HfI4 adsorbed on a full inhibitor layer of (dimethylamino)trimethylsilane (bound by SiMe3(NMe2) + H* → SiC3H9* + C2H7N; 2.5 per nm²) on amorphous HfO2 surface with an OH density of 6.7 nm⁻² (1.19 nm² surface unit cell) was studied in transition-state theory on rev-vdW-DF2//r2SCAN+rVV10 (remark: not checked against measurements; one patch of a glass that a learned potential made; with estimated vibrations), where its Arrhenius Ea for molecular desorption at 250 °C equals 0.58 eV, its log10 of the first-order rate constant for molecular desorption in s⁻¹ at 150 °C equals 11.6 and its log10 of the first-order rate constant for molecular desorption in s⁻¹ at 250 °C equals 13.0.